According to r2SCAN, Ti4O5 (I4/m) (+1% biaxial strain in the (100) plane) has a cell parameter along the c axis of 4.185 angstrom, a mass per unit volume of 4.940 g cm⁻³, a mean distance to the closest neighbouring atom of 2.038 angstrom, a minimum distance from O to its nearest neighbors of 2.006 angstrom, a first-shell O bond distance (max.) of 2.138 angstrom and an ε_⊥ (normal to the (100) plane) of -0.750 %. Experiment gives unstrained Ti4O5 (tetragonal, I4/m) a = 6.632, c = 4.156 Å (phase stable below 720 C, X-ray diffraction).
According to PBEsol, CdTi4C3 (P63/mmc, #194) has an E_form of -0.79 eV/atom.
According to r2SCAN, SrB2PbO6 (R-3, #148) has a hole effective mass (harmonic mean over directions) of 2.384 mₑ.
According to PET-MAD-S 1.6 (machine-learned potential), ZnRh3Ca2 (R-3m, #166) (+1% uniaxial strain along [0001]) has a strain energy of 0.837 meV/atom and a uniaxial stress (tension positive) of 1.572 GPa.
At the HSE06 level, CuBS2 (P21, #4) (+0.75% uniaxial strain along [001]) shows a V/N of 16.3 A^3/atom.
According to MACE-MPA-0+D3(BJ) (machine-learned potential), C2N2O6Se2 (C2/c, #15) (remark: doubtful: it relaxed to a cell whose proportions differ from the given one's by over 8%) has a lowest optical-branch frequency at the BZ center (negative for an imaginary mode) of 17.01 cm-1.
At the HSE06 level, Rh2PtMn (P4/mmm, #123) (at 2.5 GPa) shows a D(E) averaged from about 0.2 eV below to about 0.2 eV above E_F of 0.615 states/eV per atom, an electron spin polarization in an energy window around E_F of -5.93 % and a highest spin magnetic moment among all atomic sites of 4.311 μ_B.
At the PET-OMat-S (machine-learned potential) level, CuCo7Ta3Nb (P3m1, #156) shows a V/N of 12.8 A^3/atom.
According to PET-OMat-S (machine-learned potential), Ga3PdBa2 (Fmmm, #69) has a polycrystalline shear modulus in the Voigt-Reuss-Hill approximation of 11.88 GPa, a Young's modulus (Voigt–Reuss–Hill average) of 32.20 GPa, a Poisson's ratio from the Hill-averaged bulk and shear moduli of 0.355, a longitudinal wave speed c_L in a polycrystal of 3.064 km/s, a transverse acoustic velocity v_T in polycrystalline form of 1.451 km/s and a θ_D^el of 158.3 K.
At the PET-OMAD-S+D3(BJ) (machine-learned potential) level, zinc germanate (Zn2GeO4) (R-3, #148) (-1% uniaxial strain along [0001]) shows a lowest optical-branch frequency at the BZ center (negative for an imaginary mode) of 55.82 cm-1.
According to vdW-DF-C09, BaAs (P63/mmc, #194) has a θ_D^el of 193.4 K.
According to PBE, Co2Fe2Nb9Si (I4/mcm, #140) has a cell parameter a of 13.24 angstrom and a cell parameter along the c axis of 5.020 angstrom.
According to HSE06+BSE, CdHfF6 (P4/mmm) (P4/mmm order with 67% unlike pairs) has a 50th-percentile optical transition energy of 9.667 eV.
According to PET-OMat-S (machine-learned potential), AuAgIr8 (P2/m, #10) has a lowest optical-branch frequency at the BZ center (negative for an imaginary mode) of 56.16 cm-1.
According to PBEsol, Y4Si5Ge (C2/m, #12) (+0.5% uniaxial strain along [001]) has a D(E) averaged from about 0.2 eV below to about 0.2 eV above E_F of 0.270 states/eV per atom, a strain energy of 0.214 meV/atom and a uniaxial stress (tension positive) of 0.668 GPa.
At the PET-OMat-S (machine-learned potential) level, ZrSrTeO6 (P312, #149) shows a V/N of 15.3 A^3/atom.